First-principles data

Compound & Space group & Functional & Bulk modulus B$_0$ [GPa] \\
\hline
ordered GeTe$_{0.5}$S$_{1.5}$ & I-4 & r2SCAN meta-GGA & 21 \\
Cd$_3$SF$_4$ & R-3m & r²SCAN+rVV10 & 105 \\
USi$_3$ & Pm-3m & DFT (PBEsol) & 146 \\
Bi$_3$Gd$_3$Ca$_2$TeO$_{13}$ & C2/m & r2SCAN meta-GGA & 45 \\
Zr$_2$KOTe$_2$ & P4/mmm & r²SCAN+rVV10 & 51 \\
WIn$_2$O$_4$ & Fd-3m & r2SCAN meta-GGA & 47 \\
Ni$_9$Mg$_2$Th & R-3m & r2SCAN meta-GGA & 151 \\
orthorhombic K$_2$SO$_4$ & - & DFT (PBEsol) & 31 \\